Computed values

Calculations on an added Al atom (bonded to 5 O at 1.79 to 2.06 Å; 3.3 Å into the monoclinic HfO2(010) from the electrode's outer plane) at Al on Hf's site (3.3 Å into the monoclinic HfO2(010) from the electrode's outer plane) in a stack of Mo(110)/m-HfO₂(010)/Mo(110) MIM structure with 5.6 added oxygen atoms per nm² with PBEsol ΔSCF on r²SCAN geometries (remark: atoms' shifts narrowly missed their lab check; one small model of the interface; atoms move off their sites; the oxide's binding energies are probably too high) yield a Fermi-level-referenced Al 2p binding energy (calibrated with one measured line) of 74.74 eV.

Calculations on an Al atom (bonded to 4 O at 1.75 to 1.85 Å; 3.4 Å into the amorphous Al2O3 from the electrode's outer plane) in a stack of metal-insulator-metal stack (amorphous Al₂O₃, TaN(001) electrodes) with r²SCAN ΔSCF (remark: atoms' shifts narrowly missed their lab check; one small model of the interface; the stack has a lower, rebuilt form; the oxide's binding energies are probably too high) yield a Fermi-level-referenced Al 2p binding energy (calibrated with one measured line) of 76.36 eV.

With LAK ΔSCF on r²SCAN geometries, we obtain for an Al atom (bonded to 1 H at 1.78 Å, 1 O at 1.97 Å and 4 Ti at 2.74 to 2.88 Å; bonded to the added H; in the electrode's outer plane) at interstitial H (0.9 Å outside the electrode's outer plane) in a stack of metal-insulator-metal stack (amorphous HfO₂, Ti₃AlC(001) electrodes) (remark: atoms' shifts narrowly missed their lab check; one small model of the interface; the stack's own moments are left out) a Fermi-level-referenced Al 2p binding energy (calibrated with one measured line) of 72.83 eV.